r2SCAN+rVV10 predicts that the (0001) face of ScSiI (P-3m1) has a work function of 4.35 eV. DFT-r2SCAN predicts that the (301) face of Cu4Au5 (I4/mmm) has a work function of 5.02 eV. In experiments on TaN (phase not stated), the work function is 4.3 eV (film, approximate, gate metal). r2SCAN+rVV10 gives the (10-11) face of epsilon-TaN (P-62m) a work function of 4.09 eV. DFT-r2SCAN gives the (20-21) surface of ScRuP (P-62m) a work function of 3.88 eV. DFT-r2SCAN gives the (011) face of Fe3C-type Pt3Si a work function of 5.37 eV. DFT-r2SCAN predicts that the (310) surface of Y3Ge2 (P4/mbm) has a work function of 3.36 eV. r2SCAN+rVV10 gives the (201) face of CaRhBi (Pnma) a work function of 3.42 eV. DFT-r2SCAN predicts that the (201) surface of PtCd (P4/mmm) has a work function of 4.35 eV. r2SCAN+rVV10 predicts that the (101) surface of MgRuGe (Pnma) has a work function of 3.91 eV. DFT-PBEsol predicts that the (110) face of gamma-TiAl (P4/mmm) has a work function of 4.11 eV. DFT-r2SCAN predicts that the (210) face of PaTiTc2 (Fm-3m) has a work function of 3.45 eV. DFT-r2SCAN predicts that the (110) face of BaCu9Si4 (I4/mcm) has a work function of 2.94 eV. DFT-r2SCAN gives the (11-28) face of MoNiP2 (P6_3/mmc) (NM calculation) a work function of 4.84 eV. r2SCAN+rVV10 gives the (101) face of InTe2Se (P2_1/m) a work function of 5.03 eV. DFT-r2SCAN gives the (21-31) face of AcIr3Ga2 (P6/mmm) a work function of 3.99 eV. DFT-r2SCAN predicts that the (114) surface of Nb3Tc (P4/mmm) has a work function of 3.72 eV. DFT-r2SCAN predicts that the (11-1) face of Mg7Pd2Ga2 (C2/m) has a work function of 3.79 eV. r2SCAN+rVV10 gives the (11-20) face of Ta7Ru6B8 (P6/m) a work function of 4.80 eV. DFT-r2SCAN predicts that the (112) face of HfCu2 (I4/mmm) has a work function of 3.47 eV. r2SCAN+rVV10 predicts that the (100) surface of La6GaSi2 (Immm) has a work function of 2.92 eV. DFT-r2SCAN predicts that the (0001) face of Ti5Si3C (P6_3/mcm) has a work function of 3.22 eV. DFT-r2SCAN predicts that the (100) face of Cu3Ga (Pmmn) has a work function of 4.88 eV. DFT-r2SCAN gives the (110) face of Ho2InSe (P4/nmm) a work function of 3.54 eV. DFT-r2SCAN predicts that the (116) surface of ThCo2Ge2 (I4/mmm) has a work function of 3.92 eV. DFT-r2SCAN predicts that the (10-10) face of TiNb2O6 (P321) has a work function of 4.23 eV. DFT-r2SCAN gives the (001) surface of DyZrSb (I4/mmm) a work function of 2.47 eV. DFT-r2SCAN gives the (110) face of ScNi (Pm-3m) (NM calculation) a work function of 3.58 eV. DFT-PBEsol gives the (10-12) face of Hf3Ti2Ge3 (P6_3/mcm) a work function of 4.08 eV. r2SCAN+rVV10 predicts that the (0001) face of ScAl2B6 (P6/mmm) has a work function of 4.30 eV. DFT-r2SCAN gives the (110) face of YHf3Ir2 (Fd-3m) a work function of 3.61 eV. DFT-r2SCAN predicts that the (310) face of tetragonal Nb5Ge3 has a work function of 4.03 eV. DFT-PBEsol gives the (010) face of CaGe (Cmcm) a work function of 2.21 eV.